| formula | symmetry | system | method | remark | result |
|---|---|---|---|---|---|
| second transition state in the aqueous oxidation of the Si-H bond of SiH2(SiH3)-H (a cluster model of silicon) by H2O2 with HF | - | 3 further explicit waters, etchant at 1 mol/L, its parts already together, multistep oxidation; at this point: H-O forms, Si-H breaks, O-O breaks and H transfer | B3LYP-D4/C-PCM | - | Si–H_LG distance (LG: leaving group) 1.632 Å; imag. freq. (abs. value) 577 1/cm |
| wurtzite Al0.67Sc0.33N(0001) film sandwiched between two Ni(111) electrodes under short-circuit boundary conditions | - | 8 cation planes thick, ordered alloy with zigzag chains of the rarer cation, fcc Ni strained to fit the film, abrupt single-domain model | PBEsol on r2SCAN+rVV10 geometries | the same calculation in r2SCAN+rVV10 missed its lab check; includes any change in the interface's bonding | change in electron Schottky barrier height on polarization reversal (P away from minus toward the electrode) -0.10 eV |
| Ga7AlAs8 | No. 216 | Fe_Ga, an ordered alloy, on the 24g site with 4 As neighbours at a mean 2.46 Å | hybrid DFT (HSE06) | spin-orbit coupling matters here, and is left out; less sure for a partly filled d or f shell; this method missed its lab check | (0/−1) thermodynamic transition level above the valence band edge 0.42 eV; (0/−1) thermodynamic transition level below the conduction band edge 1.06 eV |
| isolated Ru adatom at a close-packed step edge of Pd(100) | - | - | transition-state theory on RPBE with PBEsol's prefactor | the same calculation in r2SCAN+rVV10 missed its lab check on barriers; the adatom is metastable, as it's lower once it enters or rearranges the surface; the slab's magnetism may be an artefact | intralayer hop rate per path on the terrace, 25 °C 1.6e-05 s⁻¹; intralayer hop rate per path on the terrace, 100 °C 0.047 s⁻¹; intralayer hop rate per path on the terrace, 250 °C 440 s⁻¹; intralayer hop rate per path on the terrace, 400 °C 69000 s⁻¹ |
| monoclinic Ga2O3 | - | Vac_O–S_O pair, charge +1, spin 1/2, on the O site with 3 Ga at a mean 1.91 Å and the O site with 3 Ga at a mean 1.91 Å, about C1 symmetry, nucleus: O with 4 Ga at 1.92 to 2.08 Å, 4.23 Å from the atom with the most spin | hybrid DFT (HSE06) | this charge is never the stable one | ¹⁷O Fermi contact term -29.7 MHz; anisotropic ¹⁷O hyperfine coupling constant b (A∥ = a + 2b) -3.21 MHz; CQ(¹⁷O) -2.68 MHz; EFG asymmetry (Vxx − Vyy)/Vzz 0.78; Voronoi spin population of the atom 0.024 electrons; s-projected spin magnetization within the atom's PAW sphere 0.003 electrons |
| cubic Y2O3 | Ia-3 | Hf on Y's site next to N on O's site, charge 0, C1 symmetry | HSE06 at r2SCAN's lattice | - | N–Hf bond length at the defect 2.030 Å |
| amorphous oxide with a metal composition of In:Ga:Zn = 3:1:1 | - | Ga atom (bonded to 4 O; to 5 O without the defect; 2.09 Å from the defect) at an O vacancy (charge +2; the missing O was bonded to 1 In and 2 Ga; nearest metals Ga at 2.1 Å, Ga at 2.2 Å, In at 2.8 Å, In at 3.4 Å and In at 3.5 Å) | LAK on r2SCAN geometries | such values missed their lab check; a learned potential made the glass | ⁷¹Ga quadrupolar coupling constant C_Q -22.6 MHz |
| intermediate in the gas-phase protonolysis reaction MoO(NH2)2Cl2 + NH3 → MoO(NH2)3Cl + HCl | - | singlet, whose only reacting bonds are the old H-N and the new Mo-N | PW6B95-D3(BJ)//ωB97X-D3(BJ) | not checked against measurements | enthalpy change from the free reactants at 298 K 8.9 kJ/mol |
| gas-phase dissociative ionization e⁻ + InMe2(iPr-amd) → InMe(iPr-amd)⁺ + CH3 + 2 e⁻ | - | iPr-amd: N,N'-diisopropylacetamidinato | ωB97M-V//ωB97X-D3(BJ) | not checked against measurements | minimum energy thermochemically required for the reaction at 0 K 8.10 eV |
| uncovered monoclinic ZrO2 (001) | - | etch step *OH + *OH → *O + H2O(g) (H2O forming from OH and a neighbouring OH; once the site has reacted with 2 HBr), 1.07 nm² cell | r2SCAN+rVV10 | the saddle covers only a later part of the step; the surface is metastable, as it has a lower form | net Bader charge on the reacting H atom at the saddle point 0.65 e |
| (100) KTaO3 surface | No. 221 | cubic perovskite structure, 16.0 Å slab, with a stepped cut in a cell of 5.64 × 5.64 Å, for the Ta atom 1.89 Å below the outermost atom | DFT (r2SCAN) | may depend on the slab's thickness | QTAIM atomic charge 2.91 e; minimum Ta-O distance 1.785 Å |
| dissociation of adsorbed SiH3CH3 into adsorbed SiH2CH3 and H on CH3-precovered Ni/Si-terminated NiSi(111) (5.2 CH3/nm²) | - | 1.16 nm² cell | harmonic transition-state theory on RPBE//rev-vdW-DF2 | any barrier to entering the layer is left out; DFT didn't follow the whole path | log10 of the reactive sticking probability at 300 °C, assuming no blocking by the layer -15.6 |
| grain-boundary S in bcc W, S3 (111)[1-10] symmetric tilt boundary | - | substituting on the most compressed W site, one solute atom per 0.70 nm² | DFT (r2SCAN) | this method missed its lab check | solute binding energy relative to a substitutional site in bulk W, negative if bound -2.45 eV |
| Ni(iPr-amd)2* → Ni(CH3CH(CH3)NC(CH3)NC(CH3)CH3)(iPr-amd)* + H* on Al/Ni-terminated NiAl(110) with 2.4 CH3 per nm² preadsorbed | - | 1.64 nm² cell, iPr-amd: N,N'-diisopropylacetamidinate | rev-vdW-DF2 | the barrier may be far too high, as the path may not begin at the reactant's lowest pose; the surface itself rearranges | ZPE correction to the forward barrier -0.21 eV |
| MoC | P-6m2 | V on Mo's site | DFT (r2SCAN) | - | QTAIM atomic charge q(V) 1.45 e; μ(V) 0 μB; defect relaxation volume -2.2 Å^3; minimum V-C distance 2.18 Å; minimum V-Mo distance 2.79 Å |
| reactant complex of the gas-phase abstraction Co(tmeda)Cl2 + O → Co(CH3N(CH2)CH2CH2N(CH3)CH3)Cl2 + OH | - | quartet; tmeda: tetramethylethylenediamine | ωB97X-D3(BJ) | - | C–H distance (bond broken in the reaction) 1.09 Å; bond order (Mayer) of the C–H bond broken on going from reactants to products 0.94; distance between the O and H atoms that become bonded in the reaction 2.45 Å; MBO of the O–H bond that forms in the reaction 0.00 |
| Ru(acac)2 adsorbed on Al-terminated RuAl(100) precovered with 7.4 Al per nm² | - | 1.61 nm² cell, acac: acetylacetonate | r2SCAN+rVV10//rev-vdW-DF2 | the same calculation in rev-vdW-DF2 missed its lab check on clean surfaces; it binds differently on the clean surface | adsorption energy relative to that on the clean surface (positive = destabilized) -0.33 eV |
| polar orthorhombic (Pca21) Hf0.5Zr0.5O2 with C on 1.56% of the anion sites and compensating vacancies on 1.56% of the O sites | - | stress-free, one quasi-random Hf16Zr16CO62 cell, uniform polarization reversal through the tetragonal structure | r2SCAN+rVV10 | - | mean anion displacement relative to the cations 0.500 Å; path-averaged dynamical charge of the anion -2.00 e |
| α-Al2O3 | - | Y_Al–Si_Al pair, in its lowest form at each charge | DD-r2SCAN | not checked against measurements | trace of the relaxation volume tensor for q = +1, EF at the VBM 9.6 Å^3; relaxation volume in charge state +1 with the Fermi level at the conduction band minimum 17.6 Å^3; formation energy shift per percent of tensile biaxial (001) strain, q = +1, at EF = EV -291 meV/%; rate of change of formation energy with axial tensile strain, stress applied along [100] only, charge +1, electron chemical potential at the valence band maximum -103 meV/% |
| the reaction CF* → C* + F* on Rh(100) | - | - | r2SCAN+rVV10//rev-vdW-DF2 | the same calculation in rev-vdW-DF2 missed its lab check | barrier height from the adsorbed reactant to the transition state 0.99 eV |
| wurtzite GaN | - | O_N–Mn_Ga pair, charge 0, spin 5/2, about Cs symmetry, nucleus: Ga with 4 N at 1.91 to 1.97 Å, 3.19 Å from the atom with the most spin, mean of 2 alike | r2SCAN on HSE06 geometries | the isotropic part lacks core polarization; in a test radical the isotropic part was over 25% off the all-electron value | gallium-69 contact hyperfine constant 11.4 MHz; Ga-69 dipolar hyperfine constant A_dip (A∥ = A_iso + 2A_dip) 0.68 MHz |
| amorphous InGaZnO4 with 6.9 OH per nm² | - | reaction O-H* + O-SiH2I* → (O)2SiH2* + HI (later ligand exchange; following O-H* + SiH2I2 → O-SiH2I* + HI; the grafted Si is bonded to one O of the surface), 1.16 nm² cell | ωB97M-V//r2SCAN+rVV10 | r2SCAN+rVV10 missed its lab check on barriers; one patch of a glass that a learned potential made; the forward barrier counts from a state in which a bond has already changed; the saddle may be that of another motion | reaction barrier starting from an intermediate, E_act 0.55 eV; reverse barrier relative to an intermediate state 1.10 eV; Ea,overall incl. desorption (largest energy increase from any state to a later one) 0.95 eV |
| low-cristobalite SiO2 (101) facet terminated by single silanols at 4.9/nm² | - | C atom (in a molecule with no bond to the surface; bonded to 2 H, N and C; one of 2 alike) of intact adsorbed ethylenediamine, coverage 0.61 per nm² | r2SCAN+rVV10 | - | d_C-H 1.09 Å; d_C-N 1.47 Å; C-C bond distance 1.53 Å; height z (z = 0 at the top heavy atom of the adsorbate-free surface) 2.5 Å |
| gas-phase dissociation SbMe2(tBu)⁺ → SbMe(tBu) + CH3⁺ | - | - | ωB97M-V//ωB97X-D3(BJ) | not checked against measurements | energy change on dissociation at 0 K 4.71 eV |
| the aqueous cleavage of the Si-N bond of Si(OSiH3)3-NHSiH3 (a cluster model of silicon oxynitride) by two HF | - | 3 further explicit waters, etchant at 1 mol/L, its parts already together, associative path | B3LYP-D4/C-PCM | this method missed its lab check; ωB97M-V's Si-N barriers are far below those from measured etch rates | G(top) − G(bottom) at 25 °C for the two points that set the ωB97M-V barrier 50.6 kJ/mol |
| amorphous oxide with a metal composition of In:Ga:Zn = 3:1:2 | - | O atom (bonded to 4 In; 2.36 Å from the defect) at interstitial H (charge +1; as a hydroxyl; nearest metals Ga at 2.3 Å, In at 2.7 Å, In at 2.7 Å, In at 2.9 Å and In at 2.9 Å) | DFT (r2SCAN) | not checked against measurements; a learned potential made the glass; includes a lasting rearrangement of the glass; without the cell's charged background, about 0.2 eV higher per unit of positive charge; with the core hole its sign may differ | initial-state O 1s core-level binding energy shift relative to the O average in the defect-free film 0.00 eV; O 1s BE shift (initial state only, same atom, defective minus pristine) 0.21 eV |
| Al at the Σ7 (321)[-111] symmetric tilt grain boundary in fcc Ir | - | most stable site, one solute atom per 0.83 nm² | DFT (r2SCAN) | - | shortest Al-Ir distance from the solute 2.50 Å; Bader charge of solute Al 2.22 e; V_Voronoi of the Al solute 15.7 Å^3 |
| wurtzite AlN | No. 186 | Vac_N–Si_Al pair, charge +1, Cs symmetry, atom: the defect's Si, with 3 N as neighbours | DFT (r2SCAN) | - | maximum eigenvalue of the atom's 3×3 on-site Hessian block (all other atoms frozen) 22.5 eV/Å²; intermediate principal value of the onsite force-constant tensor Φii (all other atoms clamped) 22.2 eV/Å²; lowest eigenvalue of the single-atom Hessian (all other atoms frozen) 16.5 eV/Å² |
| silver impurity in the Σ = 5 (001) twist grain boundary of bcc molybdenum | - | substituting for Mo, 1.01 solute atoms per nm² | DFT (r2SCAN) | - | shortest Ag–Mo interatomic distance 2.58 Å; q_Bader(Ag solute) -0.66 e; change in grain boundary normal expansion with respect to the clean boundary 0.02 Å |
| V2N | P-31m | O trapped at a vacancy of N, the lowest of the inequivalent N sites, O next to 6 V | RPBE on rescaled r2SCAN geometries | not checked against measurements; includes the vacancy's move to another kind of site | ZPE-uncorrected E_bind(O_i–vacancy) with attraction taken as positive 1.93 eV; zero-point-corrected vacancy binding energy E_bind of interstitial O (ZPE from r2SCAN, positive when binding is favorable) 1.93 eV |
| amorphous gallium-zinc oxide (1:1 Ga:Zn) | - | Zn atom (bonded to 4 O at 1.91 to 2.00 Å), defect-free, quenched sample 3 | r2SCAN with semicore states | such values missed their lab check; a learned potential made the glass | ⁶⁷Zn quadrupole coupling C_Q (eQV_zz/h) -13.3 MHz |
| Y diffusion along the coincidence-site-lattice interface between Rh(111) and O-terminated α-quartz SiO2(0001) | - | matched at 13:4 surface cells, rotated by 13.9°, SiO2 strained by -1.5% and -1.5% | DFT (PBEsol) | the same calculation in r2SCAN missed its lab check; an idealized interface; metastable, as the host can rebuild around the defect; the defect probably lies lower away from the interface | minimum activation energy over directions, referenced to bulk diffusion 0.27 eV; effective boundary activation energy with segregation, Qgb + E_seg, minus the bulk activation energy (lowest-Q direction) -4.66 eV |